DFT results

ZrNbMn2 (P4/mmm), (110) surface, 6.5 Å film by r2SCAN -> density of states within about 0.2 eV of the Fermi level 0.756 states/eV per atom, spin polarisation near the Fermi level -32.01 %, largest spin moment on one atom 2.949 μB